DFT results

Compound; Space group; System; Method; Surface energy [J/m²]
Fe2NiAs; I4/mmm, #139; (100) surface, slab thickness = 3.5 Å; r²SCAN; 1.51